Computed values

Ti<sub>3</sub>C<sub>2</sub>Ge MAX phase, under biaxial strain of +1.6% in the (0001) plane, other dimensions fixed by r2SCAN → density of states within about 0.4 eV of the Fermi energy 0.323 states/eV per atom, ΔE vs. the undeformed cell 8.938 meV atom⁻¹, mean in-plane normal stress in the tension-positive convention 7.077 GPa
CrCuTe4 (space group P2/m) by PET-OMat-S (machine-learned potential) → compression modulus 24 GPa
GeSi<sub>4</sub>C<sub>5</sub> (space group R3m, no. 160) by PBEsol → lowest ω<sub>opt</sub>(Γ) (< 0 if imaginary) 131.2 cm⁻¹, relative permittivity ε<sub>r</sub> (electronic contribution, averaged over directions) 7.226, average lattice thermal conductivity at 300 K 206.1 W/(m·K), κ<sub>L</sub> (⊥ c, 300 K) 255.2 W/(m·K), κ<sub>l</sub>,avg (300 K, no isotope scattering) 266.2 W/(m·K), long-wavelength refractive index n<sub>∞</sub> averaged over polarisation directions 2.688
Mg<sub>2</sub>Rh<sub>2</sub>P (space group P4/mbm, no. 127) by HSE06 → calculated band gap 0.00 eV
Y<sub>2</sub>PdZnO<sub>6</sub> (space group R-3, no. 148) by r2SCAN+rVV10 → V/N 11.4 Å³ per atom
stannite Cu2HgSnTe4 by PBEsol → E<sub>form</sub> -0.12 eV/atom
MnTe (space group Cmc2<sub>1</sub>, no. 36), +1.6% uniaxial deformation along [100] by PBEsol → longest Te–X distance (X = first-shell neighbor) 2.669 Å
SrMgPd<sub>2</sub>Zn (space group I-4m2, no. 119) by PET-MAD-S 1.6 (machine-learned potential) (remark: without LO-TO splitting) → maximum zone-center phonon frequency (no LO-TO splitting) 266 cm⁻¹